{"compound": "monoclinic InGaSe2", "space_group": "C2/m, #12", "system": "freestanding sheet, 2 layers thick", "method": "PBE+D3(BJ)", "theoretical Eg [eV]": 1.1}
{"compound": "Co2NiCu2", "space_group": "Immm", "method": "DFT (PBEsol)", "total magnetic moment per atom [μB/atom]": 0.7}
{"compound": "M'-type yttrium orthotantalate (010) surface", "system": "film thickness 10.8 Å", "method": "DFT (PBEsol)", "conduction band minimum below the vacuum level [eV]": 3.5}
{"compound": "orthorhombic Tl2ClI", "space_group": "Amm2, #38", "system": "freestanding sheet, 1 monolayer", "method": "DFT (PBEsol)", "remark": "doubtful", "conduction band minimum below the vacuum level [eV]": 2.8}